| Compound | Space group | Case | Functional | Remark | Calculated VBM–CBM gap [eV] |
|---|---|---|---|---|---|
| Zr$_{3}$S$_{4}$SeTe | P3m1, no. 156 | - | HSE06+D3(BJ) | - | 0.00 |
| vanadium tin platinum selenide (VSnPtSe$_{6}$) | Cm, no. 8 | antiferromagnetic order between adjacent (110) planes | HSE06+D3(BJ) | - | 0.00 |
| Pb2CaB6O12 | R-3 | -2.25% biaxial strain in the (0001) plane, other dimensions held | MS-PBEl | - | 4.47 |
| dititanium oxide (Ti$_{2}$O) | P4$_{2}$/mnm, no. 136 | constrained to the Zr$_{2}$O lattice | WC | - | 0.00 |
| indium gallium aluminum arsenide (InGa$_{3}$Al$_{3}$As$_{7}$) | R3m, no. 160 | (0001) biaxial strain, ε = -1.5% | HSE06 | - | 1.26 |
| lutetium chromium aluminum oxide (Lu$_{2}$CrAlO$_{6}$) | P4/mmm, no. 123 | - | PBEsol+DMFT | not the ground state | 1.96 |
| Sc$_{2}$H$_{2}$FBr$_{3}$ | P3m1, no. 156 | - | MN12-SX | - | 4.15 |
| indium aluminum phosphide (InAl$_{3}$P$_{4}$) | Amm2, no. 38 | (100) biaxial strain, ε = -1% | evGW0@PBEsol | - | 2.11 |